| Compound | Space group | Case | Method | Remark | Result |
|---|---|---|---|---|---|
| B-Ta2O5 | - | Re-on-Ta substitution (ReTa) | r2SCAN with HSE06 band edges | - | transition level above valence band (-1/-2) 4.24 eV; transition level below conduction band (-1/-2) 0.45 eV; transition level above valence band (-2/-3) 4.43 eV; transition level below conduction band (-2/-3) 0.26 eV |
| Nd4Na5Si4O16F | #82 | O antisite on the F site (OF) | hybrid DFT (HSE06) | 4f levels left out | transition level above valence band (+1/0) 1.41 eV; transition level below conduction band (+1/0) 4.91 eV; transition level above valence band (0/-1) 1.98 eV; transition level below conduction band (0/-1) 4.34 eV |
| Bi3AgTe5 | #12 | vacancy on the Te sublattice (VTe), Wyckoff position 4i (0.34, 0, 0.76) | hybrid DFT (HSE06) | further charges may be stable | transition level above valence band (+2/0) 0.17 eV; transition level below conduction band (+2/0) 0.43 eV |
| SnGa2MgAs4 | #121 | Ga antisite on the Sn site (GaSn) | hybrid DFT (HSE06) | - | transition level above valence band (0/-1) 0.03 eV; transition level below conduction band (0/-1) 1.14 eV |
| SiAs4Se8 | #216 | Si antisite on the As site (SiAs) | hybrid DFT (HSE06) | - | transition level above valence band (+1/0) 0.65 eV; transition level below conduction band (+1/0) 0.38 eV; transition level above valence band (0/-1) 0.81 eV; transition level below conduction band (0/-1) 0.22 eV |
| AlLi5O4 | #61 | C-on-O substitution (CO), on the 8c site with fractional coordinates (0.01, 0.51, 0.75) | r2SCAN with HSE06 band edges | further charges may be stable | transition level above valence band (+4/+2) 1.43 eV; transition level below conduction band (+4/+2) 5.20 eV |
| AlInSb2 | #160 | Si-on-Al substitution (SiAl) | DD-RSH-CAM | - | transition level above valence band (+1/0) 1.06 eV; transition level below conduction band (+1/0) 0.17 eV; transition level above valence band (0/-1) 1.20 eV; transition level below conduction band (0/-1) 0.02 eV |
| zircon-type VLuO4 | - | vacancy on the O sublattice (v_{O}) | hybrid DFT (HSE06) | further charges may be stable | transition level above valence band (+2/+1) 3.16 eV; transition level below conduction band (+2/+1) 1.32 eV; transition level below conduction band (+1/0) 0.92 eV |
| RbZnH2Se2O6Cl | #13 | interstitial Cl (Cl_{i}) | r2SCAN with HSE06 band edges | further charges may be stable | transition level above valence band (+1/-1) 1.84 eV; transition level below conduction band (+1/-1) 4.07 eV |
| monoclinic ZrO2 | #14 | pair made of a Ti-on-Zr substitution and a Ga-on-Zr substitution (TiZr–GaZr) | hybrid DFT (HSE06) | the host may rearrange around Ga_Zr–Ti_Zr(+1); the host may rearrange around Ga_Zr–Ti_Zr(+2); a level of Ga_Zr–Ti_Zr may be missing | transition level above valence band (+2/+1) 0.33 eV |
| TiSe2O6 | #14 | Nb-on-Ti substitution (NbTi) | r2SCAN with HSE06 band edges | further charges may be stable | transition level above valence band (+1/0) 3.48 eV; transition level below conduction band (+1/0) 0.54 eV |
| L-SbOF | - | Cl-on-O substitution (ClO) | r2SCAN+rVV10 with HSE06 band edges | further charges may be stable | transition level above valence band (+1/-1) 2.98 eV; transition level below conduction band (+1/-1) 1.21 eV |
| AgSrP | #194 | Fe-on-Ag substitution (FeAg) | hybrid DFT (HSE06) | - | transition level above valence band (+1/0) 0.12 eV; transition level below conduction band (+1/0) 0.77 eV |
| 1T-PtS2 | - | Cl-on-S substitution (ClS) | hybrid DFT (HSE06) | further charges may be stable | transition level above valence band (+1/0) 0.65 eV; transition level below conduction band (+1/0) 0.57 eV |
| SnRhS | #14 | vacancy on the Rh sublattice (VRh) | hybrid DFT (HSE06) | - | transition level above valence band (+1/0) 0.13 eV; transition level below conduction band (+1/0) 0.43 eV |
| K2NiF4-type Ca2SiO4 | I4/mmm | Fe on Ca's site | r2SCAN with HSE06 band edges | - | transition level above valence band (+2/+1) 0.70 eV |
| Ca4GeP4 | #137 | Cr-on-Ge substitution (CrGe) | hybrid DFT (HSE06) | further charges may be stable | transition level above valence band (+1/0) 0.07 eV; transition level below conduction band (+1/0) 0.73 eV |
| WLa6O12 | #148 | W antisite on the La site (WLa) | r2SCAN with HSE06 band edges | - | transition level above valence band (+2/+1) 3.61 eV; transition level below conduction band (+2/+1) 0.96 eV; transition level above valence band (+1/0) 3.81 eV; transition level below conduction band (+1/0) 0.76 eV |
| Nb2SnO6 | #15 | Ni-on-Nb substitution (NiNb) | r2SCAN with HSE06 band edges | - | transition level above valence band (-2/-3) 0.30 eV |
| Al2CaSr5O8F2 | #42 | vacancy on the Sr sublattice (VSr), crystallographic site 8d, x/a = 0.17, y/b = 0, z/c = 0.34 | DD-RSH-CAM | - | transition level above valence band (-1/-2) 2.25 eV; transition level below conduction band (-1/-2) 5.55 eV |
| rhombohedral WS2 | - | H at an interstitial site (H_{i}) | hybrid DFT (HSE06) | - | transition level above valence band (+1/0) 1.21 eV; transition level below conduction band (+1/0) 0.40 eV; transition level above valence band (0/-1) 1.36 eV; transition level below conduction band (0/-1) 0.25 eV |
| Cu2InGaTe2Se2 | C2 | F on Te's site | hybrid DFT (HSE06) | - | transition level above valence band (+1/-1) 0.44 eV; transition level below conduction band (+1/-1) 0.53 eV |
| DyTlSe2 | #166 | H at an interstitial site (H_{i}) | hybrid DFT (HSE06) | 4f levels left out | transition level above valence band (+1/-1) 0.34 eV; transition level below conduction band (+1/-1) 1.36 eV |
| Ca4Si2O7F2 | P21/c | O vacancy, site 4e at 0.3 0.54 0.84 | hybrid DFT (HSE06) | - | transition level above valence band (+2/0) 4.03 eV; transition level below conduction band (+2/0) 2.42 eV |
| delta-UO3 | - | Cu at an interstitial site (Cu_{i}) | r2SCAN with HSE06 band edges | further charges may be stable; The perfect crystal gains by a distortion that a defect or a carrier set off in another calculation, so it is probably unstable at 0 K, and these numbers are for the undistorted form | transition level above valence band (+3/+2) 1.17 eV |
| PbTiO3 | C2/c | Ni on Ti's site, site 4e at 0 0.7 0.25 | r2SCAN with HSE06 band edges | further charges may be stable | transition level above valence band (+4/+2) 0.38 eV; transition level below conduction band (+4/+2) 3.47 eV |
| In2SrS4 | #70 | In antisite on the S site (InS), 32h site at (0.02, -0.0, 0.66) | r2SCAN+rVV10 with HSE06 band edges | - | transition level above valence band (+3/+2) 1.04 eV; transition level below conduction band (+3/+2) 2.18 eV; transition level above valence band (+2/+1) 1.08 eV |
| CoAsS | #31 | Cl-on-S substitution (ClS) | hybrid DFT (HSE06) | further charges may be stable | transition level above valence band (+1/0) 0.45 eV; transition level below conduction band (+1/0) 0.37 eV |
| BiCa2SrN | #123 | vanadium-on-Ca substitution | hybrid DFT (HSE06) | - | transition level above valence band (+2/+1) 0.05 eV; transition level below conduction band (+2/+1) 0.78 eV; transition level above valence band (+1/0) 0.55 eV; transition level below conduction band (+1/0) 0.27 eV |
| NbMg2LaN4 | #31 | Nb antisite on the Mg site (NbMg) | r2SCAN with HSE06 band edges | - | transition level above valence band (0/-1) 3.27 eV; transition level below conduction band (0/-1) 0.23 eV |
| YWB4 | Pbam | Y vacancy | hybrid DFT (HSE06) | - | transition level above valence band (-2/-3) 0.40 eV; transition level below conduction band (-2/-3) 0.03 eV |
| Nb2P4O15 | #4 | W-on-Nb substitution (WNb), position 2a, x/a = 0.22, y/b = 0.98, z/c = 0.9 | r2SCAN with HSE06 band edges | further charges may be stable | transition level above valence band (+1/0) 3.66 eV; transition level below conduction band (+1/0) 1.68 eV |